[HSE06] Ta2V (space group P4/nmm), on the lattice of Ta2Mo: density of electronic states g(E) within roughly 0.2 eV on either side of the Fermi level = 1.035 states/eV per atom
[BEEF-vdW] Lu4SnC2Bi (space group P-6m2), on the lattice of Lu4SnC2Sb: density of electronic states g(E) within roughly 0.2 eV on either side of the Fermi level = 0.345 states/eV per atom
[AM05] B2 ZnMn (space group Pm-3m): density of electronic states g(E) within roughly 0.2 eV on either side of the Fermi level = 0.764 states/eV per atom, mean carrier speed at the Fermi energy = 3.164 10⁵ m/s, spin polarisation in the vicinity of the Fermi level = -24.00 %, highest spin moment of any atom = 3.119 μB [observed: Mn0.50Zn0.50 (alloy, β1, CsCl type, Pm-3m): ordered moment = 3.4 μB (for Mn, canted, total Mn moment, neutron diffraction)]
[HSE06] Ni2ScYMg (space group I-4m2, no. 119), on the lattice of MgYScPt2: density of electronic states g(E) within roughly 0.2 eV on either side of the Fermi level = 0.630 states/eV per atom